DFT results

## amorphous Sc1O1.09N0.27 on Si
dielectric-dependent PBE0 results
remark: a learned potential made the glass; this method failed its lab check
theoretical forbidden gap width of the dielectric: 4.258 eV

## amorphous Y0.9Ga0.1O1.5 on monolayer MoS2
dielectric-dependent PBE0 results
remark: a learned potential made the glass; this method failed its lab check
theoretical forbidden gap width of the dielectric: 5.679 eV

## Y₀.₇Ta₀.₃O₁.₅₄N₀.₁₇/GaN interface
dielectric-dependent PBE0 results
remark: a learned potential made the glass
theoretical forbidden gap width of the dielectric: 5.269 eV

## amorphous Ta0.7La0.3O2.2 on Si
dielectric-dependent PBE0 results
remark: a learned potential made the glass; this method failed its lab check
theoretical forbidden gap width of the dielectric: 5.723 eV